With SevenNet-0 (machine-learned potential), we obtain for monoclinic Ge2BiSbTe2Se3 (Cm, #8) a volume per atom of 30.4 A^3/atom.

With LDA, we obtain for monoclinic AlGa5PAs2Sb3 (Pm, #6) a volume per atom of 24.5 A^3/atom.